First-principles data

Crystal & Space group & Case & Method & Remark & Result \\
\hline
β-SnS & Cmcm, No. 63 & - & r2SCAN+SOC & The undoped crystal's own electrons and holes change the coefficient by 10 μV/K or more up to 10¹⁸ per cm³ at 600 K and up to 10¹⁹ at 900 K, and the second set's often at heavier doping and lower temperature too. Those values hang on the gap, and on giving electrons and holes the same relaxation time. r2SCAN usually makes a gap too narrow. HSE06 gives these bands a gap of 0.55 eV & Seebeck coefficient Sc of the undoped material at 300 K 596 uV/K; Seebeck coefficient Sc of the undoped material at 600 K 388 uV/K; Seebeck coefficient Sc of the undoped material at 900 K 317 uV/K \\
Sc4Bi3Te & Cmmm, No. 65 & - & r²SCAN & - & λ 0.18; proportion of the total e-ph coupling strength λ carried by the three lowest-lying branches 10 %; superconducting transition temperature 0.00 K; anisotropic superconducting transition temperature 0.00 K; γ (with electron-phonon mass enhancement) 7.3 mJ/(K² mol of formula units); spin-summed density of states at the Fermi energy 0.33 per eV per atom \\
ordered Mg0.5Zn0.5Se & Pmn2_1, No. 31 & - & r2SCAN+rVV10 & - & largest phonon frequency in the Brillouin zone 331 1/cm; maximum longitudinal phonon frequency at the Gamma point 331 1/cm; mean vibrational frequency 174 1/cm; first-moment Debye temperature 334 K; largest gap in the phonon spectrum 47 1/cm; zero-point energy 32.4 meV atom⁻¹ \\
FeSn2F6 & P-1, No. 2 & - & r2SCAN+U+rVV10 and HSE06 & - & static k value 27 \\
rock-salt ScAs & - & electrons in the conduction band & HSE06+SOC & - & Seebeck coefficient (1e+18 cm⁻³ doping, 300 K) -5 uV/K; Seebeck coefficient (1e+19 cm⁻³ doping, 300 K) -5 uV/K; Seebeck coefficient (1e+20 cm⁻³ doping, 300 K) -6 uV/K; Seebeck coefficient (1e+21 cm⁻³ doping, 300 K) -8 uV/K \\
D022 NbAl3 & I4/mmm, No. 139 & electrons in the conduction band & HSE06+SOC & - & Seebeck coefficient (1e+18 cm⁻³ doping, 600 K) 8 uV/K; Seebeck coefficient (1e+19 cm⁻³ doping, 600 K) 7 uV/K; Seebeck coefficient (1e+20 cm⁻³ doping, 600 K) 5 uV/K; Seebeck coefficient (1e+21 cm⁻³ doping, 600 K) -24 uV/K \\
SrGa2Si2O8 feldspar & - & - & r²SCAN & - & maximum polar LO phonon wavenumber 1101 1/cm \\
hydrohalite (NaCl·2H2O) & - & - & r2SCAN+rVV10 & - & frequency-pressure slope of the highest phonon mode -1.9 cm-1/GPa; γi of the highest-frequency mode -0.01; lowest mode gamma of vibrations at 50 cm-1 or higher -1.2; bulk modulus of elasticity 22 GPa \\
InVSe3 & P2_1/m, No. 11 & - & r²SCAN & without LO-TO splitting & highest phonon wavenumber at q = 0 (without LO–TO splitting) 301 1/cm \\
Cu2MgSn3S8 & R-3m, No. 166 & electrons in the conduction band & r2SCAN+SOC & The undoped crystal's own electrons and holes change the coefficient by 10 μV/K or more up to 10¹⁹ per cm³ at 900 K, and the second set's often at heavier doping and lower temperature too. Those values hang on the gap, and on giving electrons and holes the same relaxation time. r2SCAN usually makes a gap too narrow. HSE06 gives these bands a gap of 1.40 eV & Seebeck coefficient (1e+18 cm⁻³ doping, 300 K) -297 uV/K; Seebeck coefficient (1e+19 cm⁻³ doping, 300 K) -180 uV/K; Seebeck coefficient (1e+20 cm⁻³ doping, 300 K) -151 uV/K; Seebeck coefficient (1e+21 cm⁻³ doping, 300 K) -37 uV/K \\
ZnGaAlTe4 & I-4 & at 600 K & r2SCAN+rVV10 & - & phonon thermal conductivity in the a direction inside one 100 nm grain 1.9 W/(m K); lattice contribution to the thermal conductivity along b within one grain of size 100 nm 1.9 W/(m K); intragrain lattice thermal conductivity along c for a grain size of 100 nm 2.0 W/(m K) \\
ZnInGaSe3S & P1 & - & r2SCAN+rVV10 & - & largest phonon frequency in the Brillouin zone 352 1/cm; maximum longitudinal phonon frequency at the Gamma point 352 1/cm; mean vibrational frequency 167 1/cm; first-moment Debye temperature 320 K; largest gap in the phonon spectrum 42 1/cm; zero-point energy 31.0 meV atom⁻¹ \\
chalcopyrite ZnSnN2 & - & at 300 K & r²SCAN & - & lattice component of thermal conductivity (κl) 48 W/(m K); kL (no isotope scattering) 56 W/(m K); lattice thermal conductivity κL for 100 nm grains 19 W/(m K); lattice thermal diffusivity 21 mm²/s; CV per unit volume 2.34 MJ/(m³ K); anharmonic phonon line width in % of frequency (heat-capacity-weighted average) 0.41 \\
skutterudite CoAs3 & Im-3 & electrons & r2SCAN+SOC & The undoped crystal's own electrons and holes change the coefficient by 10 μV/K or more up to 10¹⁹ per cm³ at 300 K, up to 10²⁰ at 600 K and up to 10²⁰ at 900 K, and the second set's often at heavier doping and lower temperature too. Those values, of which some even have their sign reversed, hang on the gap, and on giving electrons and holes the same relaxation time. r2SCAN usually makes a gap too narrow. HSE06 gives these bands a gap of 0.58 eV & Seebeck coefficient (1e+18 cm⁻³ doping, 600 K) 90 uV/K; Seebeck coefficient (1e+19 cm⁻³ doping, 600 K) -45 uV/K; Seebeck coefficient (1e+20 cm⁻³ doping, 600 K) -331 uV/K; Seebeck coefficient (1e+21 cm⁻³ doping, 600 K) -164 uV/K \\
Ag2SiTe3 & Cc, No. 9 & - & HSE06+SOC & - & ratio of electrical conductivity to relaxation time at 600 K without doping 0.00030 ×10¹⁸ per Ω m s; ratio of electrical conductivity to relaxation time at 900 K without doping 0.012 ×10¹⁸ per Ω m s \\
BaGa2O4 & P6_322, No. 182 & - & r²SCAN & has imaginary modes & electronic dielectric constant 3.21; n 1.79; Δn 0.015; below-gap reflectance 0.080; electronic part of the polarisability (αel) 11.3 Å³ per formula unit; maximum polar LO phonon wavenumber 881 1/cm \\